Simulation summary

r²SCAN gives CuMg2InS4 in I-42m a rms displacement along one axis (In, 0 K) of 4.1 pm and a rms displacement along one axis (In, 300 K) of 10.4 pm. r²SCAN predicts that ordered Hg0.25Cd0.75Se in P-43m has a rms displacement along one axis (Se, 0 K) of 4.6 pm, a rms displacement along one axis (Se, 300 K) of 13.1 pm, a rms displacement along one axis (Cd, 0 K) of 4.8 pm, a rms displacement along one axis (Cd, 300 K) of 15.0 pm, a rms displacement along one axis (Hg, 0 K) of 4.8 pm and a rms displacement along one axis (Hg, 300 K) of 18.2 pm. r²SCAN predicts that Ag2ZnSnS4 in I-4 has a rms displacement along one axis (Sn, 0 K) of 4.0 pm and a rms displacement along one axis (Sn, 300 K) of 10.6 pm. r²SCAN gives beta-GaS in P63/mmc a rms displacement along one axis (S, 0 K) of 5.0 pm, a rms displacement along one axis (S, 300 K) of 9.8 pm, a rms displacement along one axis (Ga, 0 K) of 4.4 pm and a rms displacement along one axis (Ga, 300 K) of 10.0 pm. r²SCAN gives B1 YN a rms displacement along one axis (N, 0 K) of 5.7 pm, a rms displacement along one axis (N, 300 K) of 7.1 pm, a rms displacement along one axis (Y, 0 K) of 3.4 pm and a rms displacement along one axis (Y, 300 K) of 6.0 pm. r²SCAN predicts that ordered Ga0.875Al0.125Sb in F-43m has a rms displacement along one axis (Al, 0 K) of 5.4 pm, a rms displacement along one axis (Al, 300 K) of 10.3 pm, a rms displacement along one axis (Ga, 0 K) of 4.5 pm, a rms displacement along one axis (Ga, 300 K) of 10.4 pm, a rms displacement along one axis (Sb, 0 K) of 3.8 pm and a rms displacement along one axis (Sb, 300 K) of 9.6 pm. r²SCAN predicts that Sb2AsS2 in C2/m has a rms displacement along one axis (S, 0 K) of 5.5 pm, a rms displacement along one axis (S, 300 K) of 11.2 pm, a rms displacement along one axis (As, 0 K) of 4.4 pm, a rms displacement along one axis (As, 300 K) of 10.7 pm, a rms displacement along one axis (Sb, 0 K) of 4.4 pm and a rms displacement along one axis (Sb, 300 K) of 12.8 pm. r²SCAN predicts that B-type Y2O3 has a rms displacement along one axis (O, 0 K) of 5.7 pm, a rms displacement along one axis (O, 300 K) of 8.2 pm, a rms displacement along one axis (Y, 0 K) of 3.5 pm and a rms displacement along one axis (Y, 300 K) of 6.8 pm.